We ran RPBE ΔSCF on r2SCAN+rVV10 geometries on a Ta atom (bonded to 5 Cl, and to Al of the surface) of intact adsorbed TaCl5 on clean RuAl(110) surface (surface coverage 1.00 nm⁻²) (remark: its lab check passed, but had no case like this; its calibration, in a metal, may not carry over; at best metastable, as a reacted form is lower; less sure for a transition metal in a compound) and found that its Ta 4f7/2 binding energy (referenced to the Fermi level, calibrated to one measured line) is 24.24 eV.

We ran ωB97M-V//ωB97X-D3(BJ) on the vapor-phase conversion of Pt(PF3)3 into PtH2(PF3)3 via H2 oxidative addition (remark: this method missed its lab check on transition metals' reaction enthalpies; the path may end in a higher isomer of the product) and found that its reaction enthalpy ΔH_r (298 K) is -14.3 kJ/mol, its ΔG of reaction at 100 °C and 1 bar is 31.8 kJ/mol, its ΔG of reaction at 200 °C and 1 bar is 44.4 kJ/mol, its ΔG of reaction at 300 °C and 1 bar is 57.1 kJ/mol and its ΔG of reaction at 400 °C and 1 bar is 69.8 kJ/mol.

When a vacancy of O in HfSiO4 (I41/amd) (net spin 1 μB at charge -1 and 0 μB at charge -2) is calculated with DD-r2SCAN + one-dimensional multiphonon theory with HSE06 coupling (remark: one charge is never the lowest (negative U); the spin is unsure; a lower electronic state was found; the repulsion is overstated; such values missed their lab check badly, and real capture can be far faster), the direct non-radiative multiphonon capture cross-section for electrons at 300 K, defect initially in charge state -1 is 5.2e-19 cm².

We ran r2SCAN+rVV10 on B2H6 on an a-Al2O3 surface with an OH density of 7.2 nm⁻² (undissociated, 0.90 molecules/nm²) (remark: one small patch, and a learned potential made the glass; the surface is metastable, as it has a lower form; at best metastable, as a reacted form is lower in r2SCAN+rVV10) and found that its surface preparation energy (distortion to the adsorption geometry) is 0.03 eV, its distortion energy of the adsorbate, E_dist,ads is 0.01 eV, its interaction energy of the strained adsorbate and surface in the distortion/interaction analysis is -0.54 eV and its non-local van der Waals contribution to the adsorption energy is -0.22 eV.